{"compound": "Hf₄C₃Ge", "space_group": "P6₃/mmc", "system": "neutral carbon vacancy (site 1 of 2), calculated in a cell of 48 atoms", "method": "r2SCAN meta-GGA", "density of states within about 0.4 eV of the Fermi energy [states/eV per atom]": 0.253}
{"compound": "TaV₂W₃", "space_group": "P4/mmm", "method": "HISS", "density of states within about 0.4 eV of the Fermi energy [states/eV per atom]": 0.689}